Simulation summary

- Li1 O3 P1 [I-42d, tetragonal]: hybrid DFT (HSE06) computed direct gap Eg^dir 7.97 eV
- I4 Mg1 Na2 [Pnma, orthorhombic]: hybrid DFT (HSE06) computed direct gap Eg^dir 4.74 eV
- O2 Rb2 [Pnma, orthorhombic]: hybrid DFT (HSE06) computed direct gap Eg^dir 3.98 eV
- Ca1 Mn2 Sb2 [P-3m1, trigonal]: hybrid DFT (HSE06) computed direct gap Eg^dir 1.98 eV, theoretical density 4.82 g/cm3